DFT results

| formula | symmetry | system | functional | remark | calculated band gap [eV] | expt. |
|---|---|---|---|---|---|---|
| ordered Cd₀.₂₅Mg₀.₇₅O | Amm2, No. 38 | - | GW (G0W0@PBE) | - | 3.3 | - |
| strontium iodide (SrI₂) | Pnma, No. 62 | (001) surface, 8.5 Å film | PBE0@PBE | - | 4.0 | - |
| (101̄0) ordered W₀.₅Mo₀.₅N surface | P3̄m1, No. 164 | 7.3 Å film | DFT-LDA | - | 0.0 | - |
| Na4SSe | P4/mmm | (101) surface, 3.8 Å film | HSE06@PBE | - | 3.0 | - |
| In₁₂TeSe₁₀S | - | sheet | PBE0@PBE | - | 3.1 | - |
| Sc₂CS | P3m1, No. 156 | - | GGA-PBEsol | - | 1.2 | - |
| ordered AlP₀.₂₅As₀.₇₅ | Pm, No. 6 | - | revPBE | - | 1.8 | - |
| nickel phosphorus trisulfide (NiPS₃) | - | sheet | GGA-PBE | not the ground state; doubtful: the gap is so narrow that the bands may be crossed or inverted | 0.0 | - |
| (112̄0) Ca₃S₂Se surface | P6̄m2, No. 187 | 6.0 Å film | HSE06@PBE | - | 2.7 | - |
| Zn₂GeP₂Cl₂ | C2, No. 5 | sheet, 2 layers | PBE+D3(BJ) | - | 0.2 | - |
| CaMg₂Cl₆ | C2/m, No. 12 | - | HSE06 hybrid DFT | - | 6.5 | - |
| (001) SnCuNi₂ surface | Cmcm, No. 63 | 8.6 Å film | GGA-PBE | - | 0.0 | - |
| boron phosphide (BP) | P6₃/mmc, No. 194 | sheet, 1 layer | LDA (VWN) | - | 0.8 | bulk BP (adamantine, F-43m): band gap 2.0 eV (300 K) |
| ZrPt | - | (001) film, about 8 Å thick | GGA-PBE | - | 0.0 | - |
| (101̄0) hcp strontium surface | - | 7.2 Å film | GGA-PBEsol | - | 0.0 | bulk Sr (fcc, Fm-3m): band gap 0 eV (a metal, no gap) |
| (010) SnAg₃P₇ surface | P2₁/m, No. 11 | 5.5 Å film | DFT-LDA | - | 0.0 | - |